Calculated properties

* beta-Si3N4 in P63/m, As on Si's site, net spin 1 μB at charge 0 and 0 μB at charge -1, in a metastable form at charge 0: DFT-r2SCAN (remark: it has rearranged away from the named sites; one charge is never the lowest (negative U); from an extrapolated curve; such barriers missed their lab check, and real ones can be far lower) hole capture barrier E_b (classical, CCD, initial charge state q = -1) 0.07 eV
* hexagonal SiC in #186, interstitial Na at the double Shockley stacking fault (6,2) on (0001), 4H, Zhdanov sequence towards the Si face, q = +1: PBEsol on rescaled r2SCAN geometries (VASP) (remark: not checked against measurements; uncertain by about 0.01 eV from the potential step across the fault) ΔE_seg (most stable site in or adjacent to the polar fault vs. the side where the guest is lower in energy, < 0 if bound) 1.336 eV
* dissociative ionization of gaseous CrOCl3 into CrCl3 + O⁺ + 2 e⁻ by electron impact: B2GP-PLYP-D3(BJ)//ωB97X-D3(BJ) (remark: not checked against measurements; spin-contaminated) thermochemical threshold E_th(0 K) 17.46 eV
* an isolated pair of neutral C and N atoms, lowest electronic state found, classical scattering by the repulsive part of the potential, N striking C at rest, by laboratory energy: scalar-relativistic r2SCAN (remark: not checked against measurements) S_n(E = 217 eV) 122 eV Å², S_n(E = 650 eV) 187 eV Å², S_n(E = 2166 eV) 219 eV Å², S_n(E = 6499 eV) 214 eV Å²